Computed values

When α-CuAlCl4 (under +4.5% shear between [001] and [110]) is calculated with PBEsol, the electron band mass is 0.40 m₀.
We ran PBEsol on Pb2TiTaO6 in Fm-3m, cubic (under 4 GPa) and found that its average DOS within approximately ±0.2 eV of the Fermi level is 0.288 states/eV per atom.
When ordered Ga0.5Al0.5As0.5Sb0.5 in R3m, rhombohedral (ε_biax = +2.4% in the (0001) plane, all other strains zero) is calculated with PET-OMAD-S (machine-learned potential), the strain energy per atom is 11.71 meV/atom and the average in-plane stress (tensile positive) is 2.845 GPa.
When In3Al2As5 in R3m is calculated with PET-OMAD-S+D3(BJ) (machine-learned potential), the volume is 25 Å^3/atom.